First-principles data

When SiGe (F-43m) with Zn replacing 3.12% of the Si atoms (7.3×10²⁰ cm⁻³) (ordered-alloy model without spin-orbit coupling, periodic arrangement of neutral dopant atoms, undoped bulk r2SCAN cell dimensions) is calculated with DFT-r2SCAN (remark: not checked against measurements), the root-mean-square matrix element for hole scattering by dopants, multiplied by the cell volume, at wavevector transfer 0.57 Å⁻¹ and 0.34 eV from the band edge is 150 eV Å³.

When InP (F-43m) at 6.25% Ca occupancy of the In site (1.2×10²¹ Ca atoms per cm³) (regular array of uncharged dopant atoms, r2SCAN+rVV10-optimized cell of the undoped host, spin-orbit effects omitted) is calculated with TASK on r²SCAN geometries (remark: not checked against measurements), the root-mean-square matrix element for hole scattering by dopants, multiplied by the cell volume, at wavevector transfer 0.76 Å⁻¹ and 0.25 eV from the band edge is 42 eV Å³.